MgSnN2 [I-42d], electrons | r²SCAN + spin-orbit coupling | 300 K Seebeck coefficient when doped to 1e+18 carriers per cubic centimeter: -269 uV/K | 300 K Seebeck coefficient when doped to 1e+19 carriers per cubic centimeter: -104 uV/K | 300 K Seebeck coefficient when doped to 1e+20 carriers per cubic centimeter: -28 uV/K